We ran DFT (r2SCAN) on the Mo Σ13(320) GB (structure 2) with one C interstitial at site 1 and found that its E_seg per defect is -2.30 eV and its grain boundary expansion is 0.378 Å.

We ran PET-MAD (a learned potential, grain ang: 18, relaxed ang: 13) on the C-decorated (10-12) grain boundary of Ru (interstitial site no. 1) and found that its E_seg per defect is -0.12 eV, its specific grain-boundary energy is 0.62 J/m² and its grain boundary expansion is 0.389 Å.

When a Σ3(112) grain boundary in W with H in hole 1 and Si for its roomy atom is calculated with HSE06 (our DFT code, on a learned potential's structure, coarse mesh), the E_seg per defect is -0.33 eV and the specific grain-boundary energy is 0.0300 J/m².

When the Cu Σ11(113) grain boundary with O substituted at the tight site in a 2-fold supercell is calculated with r2SCAN (VASP, on a learned potential's structure, cutoff ev: 450, mesh ang: 32), the E_seg per defect is -0.0500 eV and the specific grain-boundary energy is 0.33 J/m².

We ran r2SCAN (VASP, on a learned potential's structure, cutoff ev: 450, mesh ang: 64) on a Σ5(310) grain boundary in Cu with C in hole 1 and found that its E_seg per defect is -0.68 eV and its specific grain-boundary energy is 0.43 J/m².

We ran PET-MAD (a learned potential) on Cu Σ5(310) GB + C_i (site 1) + O_Cu (loose site) and found that its E_seg per defect is -0.6 eV, its specific grain-boundary energy is -0.0100 J/m² and its grain boundary expansion is 1.40 Å.

When a Σ = 3 (112) boundary in copper with S_Cu at the site of large free volume is calculated with r2SCAN (our DFT code, on a learned potential's structure, mesh ang: 24), the E_seg per defect is -0.33 eV.

We ran PET-MAD (a learned potential, grain ang: 15, relaxed ang: 10) on the Cu Σ11(113) GB in a 3× cell co-doped with C (interstitial site 1 plus loose substitutional site) and S (tight substitutional site) and found that its E_seg per defect is -0.61 eV and its grain boundary expansion is 1.07 Å.

When the Σ5(310) grain boundary of Mo doped interstitially with S at site 1 is calculated with LDA (Quantum ESPRESSO, on a learned potential's structure, mesh ang: 32), the E_seg per defect is -2.56 eV and the specific grain-boundary energy is -0.84 J/m².

When the Σ5(310) grain boundary of W doped interstitially with C at site 1 is calculated with DFT (r2SCAN), the E_seg per defect is -2.83 eV, the specific grain-boundary energy is -0.46 J/m², the grain boundary expansion is 0.422 Å and the grain boundary specific resistivity is 2.224 fΩ m².

We ran r2SCAN (our DFT code, on a learned potential's structure, mesh ang: 32) on a Σ13(510) grain boundary in Mo with O for its tight atom and found that its E_seg per defect is -1.55 eV and its specific grain-boundary energy is 0.98 J/m².

When a Mo Σ3(111) grain boundary with a vacancy at the loose site (2-fold supercell) is calculated with r2SCAN (our DFT code, on a learned potential's structure, mesh ang: 32), the E_seg per defect is -2.34 eV and the specific grain-boundary energy is 2.426 J/m².

We ran PET-MAD (a learned potential) on a Σ11(113) grain boundary in Ir with P for its roomy atom and found that its E_seg per defect is -0.94 eV, its specific grain-boundary energy is -0.77 J/m² and its grain boundary expansion is 1.28 Å.

When a Σ19(331) grain boundary in Rh, second form, with O for its tight atom is calculated with r2SCAN (VASP, on a learned potential's structure, cutoff ev: 450, mesh ang: 32, semicore: True), the E_seg per defect is -1.30 eV and the specific grain-boundary energy is 0.0700 J/m².

When the Σ3 twist (110) copper grain boundary with O and S substituting for Cu at the expanded and compressed sites, respectively is calculated with PET-MAD (a learned potential), the E_seg per defect is -0.48 eV and the grain boundary expansion is 1.34 Å.

We ran HSE06 (our DFT code, on a learned potential's structure, mesh ang: 24) on the (134) Σ13 coincidence-site-lattice boundary of tungsten with an interstitial hydrogen atom in hole 2 and found that its E_seg per defect is -0.9 eV and its specific grain-boundary energy is 2.16 J/m².